## Y2Zr3Ge4 (space group P2_1/c)
r2SCAN results
mean Bader charge on yttrium atoms: 1.58 e
mean Bader charge on zirconium atoms: 1.26 e
mean Bader charge on germanium atoms: -1.73 e

## AgCo2Br6 (space group C2/c)
r2SCAN+U+rVV10 results
mean Bader charge on silver atoms: 0.67 e
mean Bader charge on cobalt atoms: 1.09 e
mean Bader charge on bromine atoms: -0.47 e

## ScTi3 (space group P6_3/mmc)
r2SCAN results
mean Bader charge on scandium atoms: 1.16 e
mean Bader charge on titanium atoms: -0.38 e

## WPd14Cu (space group P4/mmm)
r2SCAN results
mean Bader charge on tungsten atoms: 1.24 e
mean Bader charge on palladium atoms: -0.11 e
mean Bader charge on copper atoms: 0.32 e

## Fe4Ni15Cu (space group P4/mmm)
r2SCAN results
mean Bader charge on iron atoms: 0.52 e
mean Bader charge on nickel atoms: -0.14 e
mean Bader charge on copper atoms: 0.03 e

## Pt4Cu3Ga2 (space group C2/m)
r2SCAN results
mean Bader charge on platinum atoms: -0.65 e
mean Bader charge on copper atoms: 0.29 e
mean Bader charge on gallium atoms: 0.86 e

## ScAu4Si2 (space group Cmmm)
r2SCAN results
mean Bader charge on scandium atoms: 1.68 e
mean Bader charge on gold atoms: -0.70 e
mean Bader charge on silicon atoms: 0.56 e

## AgScS2 (space group R3m)
r2SCAN results
mean Bader charge on silver atoms: 0.52 e
mean Bader charge on scandium atoms: 1.86 e
mean Bader charge on sulfur atoms: -1.19 e

## YCoSi3 (space group Cmmm)
r2SCAN results
mean Bader charge on yttrium atoms: 1.68 e
mean Bader charge on cobalt atoms: -1.08 e
mean Bader charge on silicon atoms: -0.20 e

## C14H13AuClN3 (space group P-1)
r2SCAN+rVV10 results
mean Bader charge on nitrogen atoms: -1.33 e
mean Bader charge on hydrogen atoms: 0.08 e
mean Bader charge on gold atoms: 0.22 e
mean Bader charge on carbon atoms: 0.24 e
mean Bader charge on chlorine atoms: -0.57 e

## CrUS3 (space group Pnma)
r2SCAN results
mean Bader charge on chromium atoms: 1.29 e
mean Bader charge on uranium atoms: 2.08 e
mean Bader charge on sulfur atoms: -1.12 e

## FeNi2AuN (space group P4/mmm)
r2SCAN results
mean Bader charge on iron atoms: 1.02 e
mean Bader charge on nickel atoms: 0.50 e
mean Bader charge on gold atoms: -0.68 e
mean Bader charge on nitrogen atoms: -1.33 e

## MgZnGa3 (space group P2_1/m)
r2SCAN results
mean Bader charge on magnesium atoms: 1.54 e
mean Bader charge on zinc atoms: -0.53 e
mean Bader charge on gallium atoms: -0.33 e

## Nb3SeBr4Cl3 (space group P3m1)
r2SCAN+rVV10 results
mean Bader charge on niobium atoms: 1.56 e
mean Bader charge on selenium atoms: -0.66 e
mean Bader charge on bromine atoms: -0.56 e
mean Bader charge on chlorine atoms: -0.58 e

## MoRuB (space group Pnma)
r2SCAN results
mean Bader charge on molybdenum atoms: 0.80 e
mean Bader charge on ruthenium atoms: -0.36 e
mean Bader charge on boron atoms: -0.44 e

## Ca3TeO6 (space group R3)
r2SCAN results
mean Bader charge on calcium atoms: 1.60 e
mean Bader charge on tellurium atoms: 3.43 e
mean Bader charge on oxygen atoms: -1.37 e

## RbCrSnCl6 (space group P312)
r2SCAN+U+rVV10 results
mean Bader charge on rubidium atoms: 0.89 e
mean Bader charge on chromium atoms: 1.68 e
mean Bader charge on tin atoms: 1.36 e
mean Bader charge on chlorine atoms: -0.65 e

## Ac2PaSnN5 (space group Cmc21)
r2SCAN results
mean Bader charge on actinium atoms: 2.04 e
mean Bader charge on protactinium atoms: 2.49 e
mean Bader charge on tin atoms: 1.88 e
mean Bader charge on nitrogen atoms: -1.69 e

## C36H28CuN2O2 (space group P-1)
r2SCAN+rVV10 results
mean Bader charge on nitrogen atoms: -1.30 e
mean Bader charge on hydrogen atoms: 0.04 e
mean Bader charge on copper atoms: 1.12 e
mean Bader charge on carbon atoms: 0.07 e
mean Bader charge on oxygen atoms: -1.19 e

## MAX-phase Mn2GaC
r2SCAN results
mean Bader charge on manganese atoms: 0.83 e
mean Bader charge on gallium atoms: -0.29 e
mean Bader charge on carbon atoms: -1.36 e

## Ba3TeS2 (space group P-3m1)
r2SCAN+rVV10 results
mean Bader charge on barium atoms: 1.44 e
mean Bader charge on tellurium atoms: -1.38 e
mean Bader charge on sulfur atoms: -1.47 e

## TlPrP2S7 (space group P2_1/c)
r2SCAN+rVV10 results
mean Bader charge on thallium atoms: 0.70 e
mean Bader charge on praseodymium atoms: 1.99 e
mean Bader charge on phosphorus atoms: 1.62 e
mean Bader charge on sulfur atoms: -0.85 e

## LaHf2F11 (space group Ibam)
r2SCAN results
mean Bader charge on lanthanum atoms: 2.45 e
mean Bader charge on hafnium atoms: 2.95 e
mean Bader charge on fluorine atoms: -0.76 e

## Ca3Zn7Ga4 (space group C2/m)
r2SCAN results
mean Bader charge on calcium atoms: 1.35 e
mean Bader charge on zinc atoms: -0.28 e
mean Bader charge on gallium atoms: -0.53 e

## CuV5O12 (space group C2)
r2SCAN+U results
mean Bader charge on copper atoms: 1.08 e
mean Bader charge on vanadium atoms: 2.25 e
mean Bader charge on oxygen atoms: -1.03 e

## Sc2CuAl (space group P4/mmm)
r2SCAN results
mean Bader charge on scandium atoms: 1.41 e
mean Bader charge on copper atoms: -1.49 e
mean Bader charge on aluminum atoms: -1.33 e

## Ti2Pd8Zn (space group C2/m)
r2SCAN results
mean Bader charge on titanium atoms: 1.56 e
mean Bader charge on palladium atoms: -0.45 e
mean Bader charge on zinc atoms: 0.50 e

## Pd3Bi2Sb (space group Cmcm)
r2SCAN results
mean Bader charge on palladium atoms: -0.42 e
mean Bader charge on bismuth atoms: 0.43 e
mean Bader charge on antimony atoms: 0.39 e

## Mg2Au8Ge (space group Immm)
r2SCAN results
mean Bader charge on magnesium atoms: 1.66 e
mean Bader charge on gold atoms: -0.49 e
mean Bader charge on germanium atoms: 0.61 e

## Ti4Ta2WMo2 (space group P-1)
r2SCAN results
mean Bader charge on titanium atoms: 1.01 e
mean Bader charge on tantalum atoms: -0.05 e
mean Bader charge on tungsten atoms: -1.53 e
mean Bader charge on molybdenum atoms: -1.21 e

## LaFeNiSi2 (space group I-4m2)
r2SCAN results
mean Bader charge on lanthanum atoms: 1.52 e
mean Bader charge on iron atoms: -0.10 e
mean Bader charge on nickel atoms: -0.52 e
mean Bader charge on silicon atoms: -0.45 e

## Y4RuAl12 (space group Im-3m)
r2SCAN results
mean Bader charge on yttrium atoms: 1.39 e
mean Bader charge on ruthenium atoms: -3.82 e
mean Bader charge on aluminum atoms: -0.15 e